4H-SiC, carbon-on-silicon antisite defect adjacent to magnesium at the silicon position, 4H polytype, charge -1, spin 1/2, on the quasi-cubic site of Si and the quasi-cubic site of Si, about C1 symmetry, nucleus: Si with 4 C at 1.86 to 1.93 Å, 1.93 Å from the atom with the most spin, mean of 2 alike; DD-PBE0 on HSE06 geometries; N↑ − N↓ in the atom's Voronoi cell 0.006 electrons
Si dangling bond (backed by two Si and one O) with added F near the interface of SiO2 on Si0.75Ge0.25(001) strained to Si, 0.8 angstroms inside the Si0.75Ge0.25 from interface 2; HSE06 hybrid DFT (remark: one site in one model; the site was built around H, so may be tight; a lower structure may be missing; not checked against measurements); E_pass (vs. F2 molecules, E_F at Si0.75Ge0.25 midgap, exothermic if negative) -4.85 eV; ΔE_r of passivation by HF releasing 1/2 H2 (ΔE_r < 0 exothermic), E_F = midgap of Si0.75Ge0.25 -1.95 eV
an intermediate of the gas-phase ligand exchange Ni(acac)2 + Al(CH3)2Cl → Ni(acac)Cl + Al(acac)(CH3)2, triplet, with both the old and the new bonds; acac: acetylacetonate; ωB97X-D3(BJ); Al–O separation for the bond created by the reaction 1.88 Å; Mayer bond order (MBO) of the Al–O bond created during the reaction 0.55
an intermediate of the gas-phase ligand exchange Ti(CH3)2Cl2 + Al(CH3)3 → Ti(CH3)3Cl + Al(CH3)2Cl, singlet, with both the old and the new bonds; ωB97X-D3(BJ); Al–Cl separation for the bond created by the reaction 2.27 Å; Mayer bond order (MBO) of the Al–Cl bond created during the reaction 0.62
Ruddlesden-Popper Sr4Hf3O10, (001) film at -2% biaxial strain, space group P21/c, the ideal Ruddlesden-Popper cell's axes a ≤ b, single domain at 0 K and fixed strain; r2SCAN+rVV10 with PBEsol's Born charges and ε∞ (remark: not checked against measurements; the Ruddlesden-Popper cell can't hold tilts that may lower it); smallest principal value of the zero-frequency dielectric tensor 18.2; middle eigenvalue of the static dielectric tensor 26.8; highest principal value of the static permittivity tensor 31.6
InAlP2 in P-4m2, tetragonal, palladium at the indium position; r2SCAN meta-GGA; minimum Pd–P interatomic distance in charge state +1 2.37 Å; off-center distance of the Pd dopant, charge state +1 0.02 Å; minimum Pd–P interatomic distance in charge state 0 2.36 Å; off-center distance of the Pd dopant, charge state 0 0.05 Å; minimum Pd–P interatomic distance in charge state -2 2.36 Å; off-center distance of the Pd dopant, charge state -2 0.05 Å
otherwise H-covered Si(111), band of the Ge-H stretch of GeH bonded to three Si (one mode per cell) at the reacting site before the step Cl* + H* → HCl(g) (at two neighbouring top atoms (Ge-Cl and Ge-H)), 1.2 nm² cell; r2SCAN+rVV10; ⟨d⟩ of the stretching bonds 1.538 Å; Cartesian interatomic force constant along the bond 15.1 eV/Å²
zinc blende BN, palladium at the boron position; HSE06 hybrid DFT (remark: a charge may not be stable); lower limit of the stable charge states -3 e